IrCo2Ni intermetallic [P4/mmm], Co-site Mn, 12.5% Mn doping by PBEsol+DMFT => largest long-lived d-shell local moment in the paramagnetic state 3.210 Bohr magnetons, largest instantaneous d-electron local moment 3.471 Bohr magnetons
Ti2PS2 [R-3m] by PBEsol+DMFT => largest long-lived d-shell local moment in the paramagnetic state 0.099 Bohr magnetons, largest instantaneous d-electron local moment 1.532 Bohr magnetons, quasiparticle mass enhancement 1/Z 1.129
magnesium scandium manganese sulfide (Mg2Sc3MnS8) [R-3m], neutral missing Sc atom, 28 atoms per supercell by PBEsol+DMFT => largest long-lived d-shell local moment in the paramagnetic state 3.151 Bohr magnetons, largest instantaneous d-electron local moment 3.393 Bohr magnetons
Sc3Rh2 intermetallic, film, in (0001) orientation,, ≈11 Å thick, Sc → Hf substitution at the outermost Sc sites by PBEsol+DMFT => largest long-lived d-shell local moment in the paramagnetic state 0.023 Bohr magnetons, largest instantaneous d-electron local moment 1.195 Bohr magnetons, quasiparticle mass enhancement 1/Z 1.007
cobalt zirconium silicide (Co2ZrSi2) [I4/mmm], Co-site Ir, 25% Ir doping by PBEsol+DMFT => largest long-lived d-shell local moment in the paramagnetic state 0.177 Bohr magnetons, largest instantaneous d-electron local moment 1.362 Bohr magnetons
Ni2CuIn2 intermetallic [P-3m1] by PBEsol+DMFT => largest long-lived d-shell local moment in the paramagnetic state 0.065 Bohr magnetons, largest instantaneous d-electron local moment 0.956 Bohr magnetons
Nb2Sn intermetallic [I4/mmm], (001) surface plane, 4.5 Å slab by PBEsol+DMFT => largest long-lived d-shell local moment in the paramagnetic state 0.253 Bohr magnetons, largest instantaneous d-electron local moment 1.796 Bohr magnetons, quasiparticle mass enhancement 1/Z 1.219
titanium cobalt silicide (TiCoSi) [Pnma] by PBEsol+DMFT => largest long-lived d-shell local moment in the paramagnetic state 0.147 Bohr magnetons, largest instantaneous d-electron local moment 1.615 Bohr magnetons, quasiparticle mass enhancement 1/Z 1.249
Co2Ag2Cu intermetallic, film, in (001) orientation,, thickness ≈ 11 Å, indices referred to the ordered cell, Ni substituted for the outermost Ag by PBEsol+DMFT => largest long-lived d-shell local moment in the paramagnetic state 1.517 Bohr magnetons, largest instantaneous d-electron local moment 1.822 Bohr magnetons, quasiparticle mass enhancement 1/Z 4.505
HgCr2Se4 [I41/amd], Ag substituting for Hg, 1 in 4 by PBEsol+DMFT => largest long-lived d-shell local moment in the paramagnetic state 3.264 Bohr magnetons, largest instantaneous d-electron local moment 3.475 Bohr magnetons
Ni2ZnSnPb3 [Cm] by PBEsol+DMFT => largest long-lived d-shell local moment in the paramagnetic state 0.052 Bohr magnetons, largest instantaneous d-electron local moment 0.950 Bohr magnetons, quasiparticle mass enhancement 1/Z 1.137
magnesium scandium titanium sulfide (MgScTiS4) [Imma] by PBEsol+DMFT => largest long-lived d-shell local moment in the paramagnetic state 0.817 Bohr magnetons, largest instantaneous d-electron local moment 1.523 Bohr magnetons
Sc3Ru2Ni intermetallic [P4/mmm] by PBEsol+DMFT => largest long-lived d-shell local moment in the paramagnetic state 0.044 Bohr magnetons, largest instantaneous d-electron local moment 1.419 Bohr magnetons
Fe2Co2Al7 [C2/m], (010) surface, 11.1 Å film by PBEsol+DMFT => largest long-lived d-shell local moment in the paramagnetic state 0.773 Bohr magnetons, largest instantaneous d-electron local moment 1.853 Bohr magnetons, quasiparticle mass enhancement 1/Z 1.832
titanium manganese telluride (TiMnTe4) [P-3m1], neutral missing Mn atom, 24 atoms per supercell by PBEsol+DMFT => largest long-lived d-shell local moment in the paramagnetic state 2.850 Bohr magnetons, largest instantaneous d-electron local moment 3.134 Bohr magnetons
rubidium nickel sulfide (Rb2NiS2) [Immm], S-site As, 6.25% As doping by PBEsol+DMFT => largest long-lived d-shell local moment in the paramagnetic state 0.230 Bohr magnetons, largest instantaneous d-electron local moment 0.955 Bohr magnetons
TiMn2 intermetallic [Fd-3m] by PBEsol+DMFT => largest long-lived d-shell local moment in the paramagnetic state 0.734 Bohr magnetons, largest instantaneous d-electron local moment 2.166 Bohr magnetons
D019 Fe3Ge [P63/mmc], Ni substituting for Fe, 16.7% Ni by PBEsol+DMFT => largest long-lived d-shell local moment in the paramagnetic state 1.791 Bohr magnetons, largest instantaneous d-electron local moment 2.331 Bohr magnetons
Fe3Ni8 intermetallic [C2/m] by PBEsol+DMFT => largest long-lived d-shell local moment in the paramagnetic state 2.466 Bohr magnetons, largest instantaneous d-electron local moment 2.709 Bohr magnetons
Pt5Ni3 intermetallic [P4/mmm] by PBEsol+DMFT => largest long-lived d-shell local moment in the paramagnetic state 0.350 Bohr magnetons, largest instantaneous d-electron local moment 1.068 Bohr magnetons
ZrVN2 [I41/amd] by PBEsol+DMFT (remark: not the ground state) => largest long-lived d-shell local moment in the paramagnetic state 2.363 Bohr magnetons, largest instantaneous d-electron local moment 2.654 Bohr magnetons
CoNi2Cu intermetallic [I4/mmm], (100) surface plane, 5.2 Å slab by PBEsol+DMFT => largest long-lived d-shell local moment in the paramagnetic state 1.763 Bohr magnetons, largest instantaneous d-electron local moment 1.907 Bohr magnetons
TiMnAl2 intermetallic [P4/mmm] by PBEsol+DMFT => largest long-lived d-shell local moment in the paramagnetic state 2.673 Bohr magnetons, largest instantaneous d-electron local moment 3.036 Bohr magnetons
ScCo4Zn intermetallic [F-43m] by PBEsol+DMFT => largest long-lived d-shell local moment in the paramagnetic state 0.559 Bohr magnetons, largest instantaneous d-electron local moment 1.510 Bohr magnetons